Computed values

Calculations on the Co-Pt-Pd compound CoPtPd2 (Pmmm, #47) with MACE-MPA-0 (machine-learned potential) (remark: without LO-TO splitting) yield a highest-frequency Γ mode without LO–TO splitting of 203 1/cm.

With GGA-PBEsol, we obtain for rhombohedral double perovskite La2MnNiO6 a K0 of 186 GPa.

With HSE06+D3(BJ), we obtain for alpha-diindium tritelluride (remark: doubtful: it includes the strain energy of another functional's geometry) an enthalpy of formation of -0.29 eV/atom. In experiments on In2Te3 (ZnS type, F-43m), the formation enthalpy is -199 kJ/mol (298 K).

With LAK, we obtain for ordered In0.375Ga0.625P0.875Sb0.125 (Pm, #6) a median ħω of optical transitions of 4.799 eV.